First-principles data

RPBE ΔSCF on r²SCAN+rVV10 geometries run on bare Rh(111) slab, surface Rh atom (bonded to 9 Rh, and to Ti of the adsorbate; level with the adsorbate-free surface's top heavy atom) beside intact adsorbed TiCl4, θ = 1.01 nm⁻² (remark: its lab check passed, but had no case like this) finished: EB(Rh 3d5/2) (EF = 0, calibrated to one experimental line) = 307.37 eV, ΔEB(Rh 3d5/2) relative to the substrate line = 0.15 eV